{"compound": "BeClF", "space_group": "Pna21, #33", "method": "r²SCANh", "magnetization M [Bohr magnetons per atom]": 0.0}